tetragonal Ta4GeB(102) slab (space group #124) by r2SCAN (remark: on (102), with the saddle 0.89 eV below the gas) → r2SCAN activation energy for H2O dissociation from the gas phase 0.00 eV
Al(IO3)3 (space group P63) by r2SCAN → modulus of rigidity 24 GPa, Young's modulus 61 GPa